Simulation summary

In<sub>2</sub>CuAu<sub>2</sub>Co (P3m1, no. 156)
functional: OFR2
net spin moment: 0.12 μB per atom

InPd<sub>2</sub>Zn (P4/mmm, no. 123)
functional: GAM
cell volume per atom: 16.7 A^3/atom

Ga<sub>2</sub>Ge<sub>2</sub>Te<sub>7</sub> (C2/m, no. 12), fixed Sc<sub>2</sub>Ge<sub>2</sub>Te<sub>7</sub> cell
functional: DFT-HSE06
computed band gap E<sub>g</sub>: 0.00 eV

FeRuTiGe (F-43m, no. 216)
functional: SCAN+rVV10
cell volume per atom: 12.8 A^3/atom

GaVO<sub>3</sub> (P6<sub>3</sub>/mmc, no. 194)
functional: PBEsol+DMFT
maximum dynamically screened moment of a d shell in the paramagnetic state: 1.965 μ_B
instantaneous d-shell moment (maximum over sites): 2.140 μ_B

BiFeTe (P2<sub>1</sub>/c, no. 14), fixed FeSbTe cell
functional: WC
remark: doubtful: the gap is so narrow that the bands may be inverted
CBM effective mass: 0.81 m_e

ZnRhMg<sub>5</sub> (P4/mmm, no. 123)
functional: DFT-HSE06
lowest zone-centre optic mode frequency (negative when imaginary): 96.13 cm⁻¹

Hf<sub>5</sub>C<sub>4</sub>P (Immm, no. 71)
functional: DFT-PBEsol
lowest zone-centre optic mode frequency (negative when imaginary): 80.74 cm⁻¹

NaCl-type SnS
functional: DFT-HSE06
formation energy per atom: -0.33 eV/atom
lab value: SnS (Pnma): formation enthalpy -100 kJ/mol (298 K)

BiGa<sub>2</sub>Sb (P-4m2, no. 115), ordered P-4m2 structure with 33% unlike-atom pairs
functional: PET-MAD-S 1.6 (machine-learned potential)
cell volume per atom: 30.5 A^3/atom

Ba<sub>2</sub>KO<sub>6</sub>I (R-3, no. 148), uniaxial strain ε = +1.6% along [11-20]
functional: HSE12s
remark: doubtful: the cells may differ in a second way, such as a distortion that only some of them made, so their differences needn't come from the stated change
computed band gap E<sub>g</sub>: 5.10 eV

Bi<sub>4</sub>SSe<sub>5</sub> (C2/m, no. 12)
functional: PET-OMat-S (machine-learned potential)
formation energy per atom: -0.30 eV/atom

SnNiCa (P4/nmm, no. 129)
functional: DFT-r2SCAN
cell volume per atom: 22.5 A^3/atom

Ag2SiTe3 (Cc)
functional: DFT-r2SCAN
computed band gap E<sub>g</sub>: 0.59 eV

HfMnSb<sub>2</sub> (P-3m1, no. 164)
functional: AM05
net spin moment: 0.97 μB per atom

Hf2Ta3N4 (P-3m1)
functional: PET-OMat-S (machine-learned potential)
bulk modulus: 269 GPa